rev-vdW-DF2//r²SCAN+rVV10 predicts that Ta(NMe2)5 adsorbed on amorphous SiO2 with 4.1 Si-CH3 per nm² (coverage 0.69 per nm², intact) (remark: not checked against measurements; one small patch, and a learned potential made the glass) has an adsorbate binding energy Eb (more negative = stronger binding) of -0.60 eV.